Calculated properties

| Crystal | Space group | Case | Theory | Remark | Result |
|---|---|---|---|---|---|
| Ca3Rh8B6 | Fmmm, orthorhombic | valence-band holes | r2SCAN+SOC | The undoped crystal's own electrons and holes change the coefficient by 10 μV/K or more up to 10²¹ per cm³ at 300 K, up to 10²¹ at 600 K and up to 10²¹ at 900 K, and the second set's often at heavier doping and lower temperature too. Those values, of which some even have their sign reversed, hang on the overlap, and on giving electrons and holes the same relaxation time. r2SCAN can close a real gap | S at carrier concentration 1e+21 cm⁻³ and T = 600 K -3 uV/K |
| LaAuSb | P63/mmc, hexagonal | electrons as charge carriers | r2SCAN+SOC | The undoped crystal's own electrons and holes change the coefficient by 10 μV/K or more up to 10²⁰ per cm³ at 300 K, up to 10²⁰ at 600 K and up to 10²⁰ at 900 K, and the second set's often at heavier doping and lower temperature too. Those values, of which some even have their sign reversed, hang on the overlap, and on giving electrons and holes the same relaxation time. r2SCAN can close a real gap | S at carrier concentration 1e+18 cm⁻³ and T = 600 K 13 uV/K; S at carrier concentration 1e+19 cm⁻³ and T = 600 K 8 uV/K |
| zirconium diarsenide | Pnma, orthorhombic | valence-band holes | r2SCAN+SOC | The undoped crystal's own electrons and holes change the coefficient by 10 μV/K or more up to 10²⁰ per cm³ at 300 K, up to 10²¹ at 600 K and up to 10²¹ at 900 K, and the second set's often at heavier doping and lower temperature too. Those values, of which some even have their sign reversed, hang on the overlap, and on giving electrons and holes the same relaxation time. r2SCAN can close a real gap. HSE06 gives these bands no gap | S at carrier concentration 1e+19 cm⁻³ and T = 600 K -13 uV/K; S at carrier concentration 1e+20 cm⁻³ and T = 600 K -9 uV/K |
| trigonal lanthanum trifluoride | - | electrons as charge carriers | HSE06+SOC | The electrons are so heavy that they may hop rather than move in bands, which the calculation assumes | S at carrier concentration 1e+18 cm⁻³ and T = 600 K -883 uV/K; S at carrier concentration 1e+19 cm⁻³ and T = 600 K -685 uV/K; S at carrier concentration 1e+20 cm⁻³ and T = 600 K -486 uV/K; S at carrier concentration 1e+21 cm⁻³ and T = 600 K -288 uV/K |